Simulation summary

formula; space group; functional; result
rhombohedral Tl5Ir3O14; R-3m, No. 166; r²SCAN; "density 10.80 g/cm³; energy above competing phases 1 meV/atom; cohesive energy 4.12 eV/atom; states at Fermi level 0.26 per eV per atom"
IrCu; Fd-3m; r²SCAN; "density 16.21 g/cm³; energy above competing phases 59 meV/atom; cohesive energy 5.43 eV/atom; states at Fermi level 0.89 per eV per atom"
Ti2V3C4; C2/m; r²SCAN; "density 5.33 g/cm³; energy above competing phases 43 meV/atom; cohesive energy 6.73 eV/atom; states at Fermi level 0.42 per eV per atom"
orthorhombic Zn2InAsSe2; Pmn2_1, No. 31; r²SCAN+rVV10; "density 5.45 g/cm³; cohesive energy 3.06 eV/atom"